[DFT-r2SCAN] wurtzite AlN with Si on 8.33% of the cation sites and C on 8.33% of the anion sites, stress-free, one quasi-random Al44Si4C4N44 cell, single domain (remark: not checked against measurements): piezoelectric stress constant e33 = 1.49 C/m², piezoelectric stress constant e31 = -0.57 C/m², piezoelectric stress constant e15 = -0.28 C/m², effective piezoelectric stress coefficient e31,f of a clamped film = -0.97 C/m²
[DFT-PBEsol] Lu-substituted polar orthorhombic ZrO2 with Lu on 6.25% of cation sites and 1.56% of the O sites vacant to compensate it, film orientation (111), biaxial strain +2%, alloy model: one Zr30Lu2O63 SQS, domain state: single, tensor axes: 1 = long axis, 3 = P direction from the fluorite reference (remark: not checked against measurements): piezoelectric stress constant e33 = -1.20 C/m², piezoelectric stress constant e31 = -1.92 C/m², piezoelectric stress constant e32 = -1.87 C/m², piezoelectric stress constant e15 = -0.28 C/m², piezoelectric stress constant e24 = 0.84 C/m²
[DFT-PBEsol] Ca-substituted polar orthorhombic HfO2 with Ca on 6.25% of cation sites and 3.12% of the O sites vacant to compensate it, film orientation (111), biaxial strain +2%, alloy model: one Hf30Ca2O62 SQS, domain state: single, tensor axes: 1 = long axis, 3 = P direction from the fluorite reference (remark: not checked against measurements): piezoelectric stress constant e33 = -1.00 C/m², piezoelectric stress constant e31 = -1.65 C/m², piezoelectric stress constant e32 = -1.61 C/m², piezoelectric stress constant e15 = -0.21 C/m², piezoelectric stress constant e24 = 0.68 C/m²
[DFT-r2SCAN] wurtzite AlN with Ca on 4.17% of the cation sites and V on 2.08% of the cation sites, stress-free, one quasi-random Al45Ca2VN48 cell, single domain (remark: not checked against measurements): piezoelectric stress constant e33 = 1.49 C/m², piezoelectric stress constant e31 = -0.55 C/m², piezoelectric stress constant e15 = -0.30 C/m², effective piezoelectric stress coefficient e31,f of a clamped film = -1.03 C/m²